Computed values

Calculations on Mo_W^0 (site 1 of 2) in NbW2MoS8 (P3m1) (36-atom host supercell, chemical potentials taken from the elemental phases) with PET-OMat-S (machine-learned potential) (remark: doubtful: it includes the strain energy of another functional's geometry) yield a defect formation energy of -0.20 eV.

With LDA, we obtain for the (110) surface of PtNiGa2 (P4/mmm) (6.4 Å film) a calculated VBM–CBM gap of 0.00 eV.